| Crystal | Case | Theory | Remark | Result |
|---|---|---|---|---|
| amorphous 1:1:2 indium-gallium-zinc oxide | O atom (bonded to 1 Ga and 2 Zn; 3.24 Å from the defect) at an O vacancy holding one H (charge +1; as H on metal; the missing O was bonded to 2 In and 2 Zn; nearest metals Zn at 1.9 Å, In at 2.1 Å, In at 2.5 Å, Zn at 3.0 Å and Ga at 3.4 Å) | HSE06 on r²SCAN geometries | such values missed their lab check; a learned potential made the glass | quadrupole coupling C_Q of ¹⁷O 3.62 MHz |
| amorphous 4:2:3 indium-gallium-zinc oxide | O atom (bonded to 3 In and 1 Ga at 2.01 to 2.36 Å), melt-quench model no. 4, without defects | r²SCAN | such values missed their lab check; a learned potential made the glass | quadrupole coupling C_Q of ¹⁷O 3.16 MHz; field-gradient asymmetry η 0.68 |
| low-density a-InGaZnO₄ model with ρ = 4.75 g·cm⁻³ | O atom (bonded to 1 In and 2 Ga; 2.25 Å from the defect) at interstitial H (charge -1; as H on metal; nearest metals Ga at 1.6 Å, Ga at 2.0 Å, Ga at 2.8 Å, Zn at 3.3 Å and In at 3.4 Å) | LAK on r²SCAN geometries | such values missed their lab check; a learned potential made the glass; usually not the lowest form at this charge | quadrupole coupling C_Q of ¹⁷O -5.11 MHz |
| non-crystalline In-Zn oxide of metal composition In:Zn = 1:1 | O atom (bonded to 2 In and 2 Zn; 3.83 Å from the defect) at interstitial H (charge +1; as a hydroxyl; nearest metals In at 2.6 Å, Zn at 2.6 Å, In at 2.7 Å, In at 2.9 Å and In at 3.0 Å) | HSE06 on r²SCAN geometries | such values missed their lab check; a learned potential made the glass; includes a lasting rearrangement of the glass | quadrupole coupling C_Q of ¹⁷O -2.68 MHz |
| amorphous 2:1:2 indium-gallium-zinc oxide | O atom (bonded to 2 In and 2 Zn; 2.72 Å from the defect) at an O vacancy holding one H (charge -1; as H on metal; the missing O was bonded to 3 In; nearest metals In at 2.1 Å, In at 2.1 Å, In at 2.2 Å, Ga at 3.3 Å and In at 3.3 Å) | LAK on r²SCAN geometries | such values missed their lab check; a learned potential made the glass; metals trap two of the electrons, and in HSE06 such forms are almost never as stable as charge +1 | quadrupole coupling C_Q of ¹⁷O 1.61 MHz |
| non-crystalline In-Ga oxide of metal composition In:Ga = 1:1 | O atom (bonded to 4 In at 2.08 to 2.23 Å), melt-quench model no. 1, without defects | HSE06 on r²SCAN geometries | such values missed their lab check; a learned potential made the glass | quadrupole coupling C_Q of ¹⁷O 1.53 MHz |
| non-crystalline In-Ga oxide of metal composition In:Ga = 2:1 | O atom (bonded to 3 In; 3.10 Å from the defect) at an O vacancy holding two H (charge 0; as two H on metals; the missing O was bonded to 4 In; nearest metals In at 2.1 Å, In at 2.2 Å, In at 2.6 Å, In at 2.6 Å and In at 3.5 Å) | r²SCAN | such values missed their lab check; a learned potential made the glass | quadrupole coupling C_Q of ¹⁷O 4.82 MHz; field-gradient asymmetry η 0.60 |
| amorphous In-Ga-Zn oxide (In:Ga:Zn = 3:1:2) | O atom (bonded to 3 In and 1 Zn; 2.43 Å from the defect) at interstitial H (charge +1; as a hydroxyl; nearest metals In at 2.6 Å, In at 2.7 Å, In at 2.8 Å, Ga at 2.8 Å and In at 2.9 Å) | HSE06 on r²SCAN geometries | such values missed their lab check; a learned potential made the glass | quadrupole coupling C_Q of ¹⁷O -2.83 MHz |
| non-crystalline In-Zn oxide of metal composition In:Zn = 1:3 | O atom (bonded to 1 In and 3 Zn; 2.66 Å from the defect) at an O vacancy holding one H (charge +1; as H on metal; the missing O was bonded to 1 In and 3 Zn; nearest metals Zn at 1.7 Å, In at 2.1 Å, Zn at 2.2 Å, Zn at 2.5 Å and Zn at 3.1 Å) | HSE06 on r²SCAN geometries | such values missed their lab check; a learned potential made the glass | quadrupole coupling C_Q of ¹⁷O 3.05 MHz |
| amorphous 2:2:1 indium-gallium-zinc oxide | O atom (bonded to 1 In, 1 Ga and 2 Zn; 2.63 Å from the defect) at interstitial H (charge -1; as H on metal; nearest metals In at 1.9 Å, In at 2.0 Å, In at 2.2 Å, Zn at 2.9 Å and Ga at 3.2 Å) | LAK on r²SCAN geometries | such values missed their lab check; a learned potential made the glass; usually not the lowest form at this charge | quadrupole coupling C_Q of ¹⁷O -2.78 MHz |
| amorphous 2:1:3 indium-gallium-zinc oxide | O atom (bonded to 2 In and 1 Zn; 3.09 Å from the defect) at an O vacancy (charge +2; the missing O was bonded to 2 In and 1 Zn; nearest metals Zn at 2.1 Å, In at 2.2 Å, In at 2.3 Å, In at 3.3 Å and Zn at 3.5 Å) | LAK on r²SCAN geometries | such values missed their lab check; a learned potential made the glass | quadrupole coupling C_Q of ¹⁷O 5.02 MHz |
| non-crystalline Ga-Zn oxide of metal composition Ga:Zn = 2:1 | O atom (bonded to 3 Zn; to 1 Ga and 3 Zn without the defect; 2.87 Å from the defect) at an O vacancy holding one H (charge -1; as H on metal; the missing O was bonded to 2 Ga and 2 Zn; nearest metals Ga at 1.1 Å, Ga at 1.7 Å, Zn at 2.5 Å, Ga at 3.2 Å and Zn at 3.4 Å) | HSE06 on r²SCAN geometries | such values missed their lab check; a learned potential made the glass; metals trap two of the electrons, and in HSE06 such forms are almost never as stable as charge +1; includes a lasting rearrangement of the glass | quadrupole coupling C_Q of ¹⁷O 4.12 MHz |
| amorphous 2:1:1 indium-gallium-zinc oxide | O atom (bonded to 4 In; 2.78 Å from the defect) at an O vacancy holding two H (charge 0; as two H on metals; the missing O was bonded to 1 In, 1 Ga and 1 Zn; nearest metals Zn at 1.5 Å, Ga at 2.0 Å, In at 2.2 Å, Ga at 2.8 Å and Zn at 3.7 Å) | LAK on r²SCAN geometries | such values missed their lab check; a learned potential made the glass | quadrupole coupling C_Q of ¹⁷O 1.26 MHz |
| non-crystalline In-Ga oxide of metal composition In:Ga = 3:1 | O atom (bonded to 4 In; 3.07 Å from the defect) at an O vacancy holding one H (charge +1; as H on metal; the missing O was bonded to 3 In; nearest metals In at 2.0 Å, In at 2.1 Å, In at 2.2 Å, In at 3.7 Å and In at 3.7 Å) | HSE06 on r²SCAN geometries | such values missed their lab check; a learned potential made the glass | quadrupole coupling C_Q of ¹⁷O -2.74 MHz |
| amorphous 3:1:1 indium-gallium-zinc oxide | O atom (bonded to 3 In and 1 Ga at 1.90 to 2.36 Å), melt-quench model no. 4, without defects | LAK on r²SCAN geometries | such values missed their lab check; a learned potential made the glass | quadrupole coupling C_Q of ¹⁷O -2.05 MHz |
| amorphous 5:1:3 indium-gallium-zinc oxide | O atom (bonded to 1 In and 3 Zn at 2.04 to 2.12 Å), melt-quench model no. 3, without defects | r²SCAN | such values missed their lab check; a learned potential made the glass | quadrupole coupling C_Q of ¹⁷O 2.17 MHz; field-gradient asymmetry η 0.57 |